DFT results

When Pt5NiPd4 [P4/mmm] is calculated with TASK, the magnetic moment per atom is 0.45 μ_B/atom.

We ran r2SCAN meta-GGA on Mn2IrCo2CuAl2 [I222, #23] and found that its magnetic moment per atom is 1.18 μ_B/atom.

When VFe2Ni3 [P4/mmm, #123] (+0.8% biaxial strain parallel to (001)) is calculated with r2SCAN meta-GGA, the magnetic moment per atom is 1.17 μ_B/atom.

When CdCr2VO6 [R3, #146] (R3 configuration, 12% heteroatomic pairs) is calculated with DFT (PBEsol), the magnetic moment per atom is 0.70 μ_B/atom.

We ran rMS-RPBEl on HoCoC [P42/mmc] and found that its magnetic moment per atom is 1.54 μ_B/atom.

We ran DFT (PBEsol) on CuCo4Ni3 [C2/m, #12] and found that its magnetic moment per atom is 1.02 μ_B/atom.

When CoIr2Pd3 [R32, #155] is calculated with HSE06 hybrid DFT (remark: doubtful: the cell isn't fully relaxed), the magnetic moment per atom is 0.98 μ_B/atom.

We ran M06-SX on HNiOCl [Cm] (spins parallel) and found that its magnetic moment per atom is 0.50 μ_B/atom.

We ran optB86b-vdW on Pb2VO4 [I4/mmm] (on the lattice of Ba2VO4) and found that its magnetic moment per atom is 0.13 μ_B/atom.

When Ti2AgAl3 [P6_3/mmc, #194] is calculated with GAM, the magnetic moment per atom is 0.12 μ_B/atom.

When PtFeP2 [P2_1/m, #11] is calculated with DFT (PBEsol), the magnetic moment per atom is 0.03 μ_B/atom.

We ran TM on Ru3CoPt2Ni2 [Pmmm, #47] and found that its magnetic moment per atom is 0.46 μ_B/atom.

We ran r2SCAN meta-GGA on RbCrSe2 [C2/c, #15] and found that its magnetic moment per atom is 0.00 μ_B/atom.

We ran DFT (PBEsol) on Cu2CoSiTe4 [I-42m] (remark: not the ground state) and found that its magnetic moment per atom is 0.24 μ_B/atom.

When CaMn2C2 [Fddd, #70] (AFM, alternating (010) planes) is calculated with r2SCAN meta-GGA, the magnetic moment per atom is 0.00 μ_B/atom.

When neptunium nitride [Fm-3m, #225] is calculated with r2SCAN meta-GGA, the magnetic moment per atom is 1.83 μ_B/atom. As measured, it has a saturation moment per atom of 0.7 μB (NaCl type, extrapolated to 0 K).

When ZrFeCo4 [F-43m, #216] (-1.2% biaxial strain parallel to (001)) is calculated with HSE06 hybrid DFT, the magnetic moment per atom is 1.51 μ_B/atom.

We ran PBE0 on TiMnO3 [R3c, #161] (-2.4% biaxial strain parallel to (0001)) and found that its magnetic moment per atom is 0.00 μ_B/atom.

We ran DFT-LDA on VFe5Al4 [P4/mmm, #123] and found that its magnetic moment per atom is 0.16 μ_B/atom.

We ran r2SCAN meta-GGA on Rh5Ni3 [Cmmm] and found that its magnetic moment per atom is 0.74 μ_B/atom.

When MnGaNO [Pca2_1, #29] is calculated with vdW-DF-cx (remark: not the ground state), the magnetic moment per atom is 1.25 μ_B/atom.

We ran HSEsol on a free-standing 2D crystal of vanadium(III) chloride and found that its magnetic moment per atom is 0.50 μ_B/atom.

When VSiCSn [Pmm2, #25] is calculated with optB88-vdW, the magnetic moment per atom is 0.70 μ_B/atom.

When CoGa2SSe3 [P1, #1] is calculated with TASK (remark: not the ground state), the magnetic moment per atom is 0.43 μ_B/atom.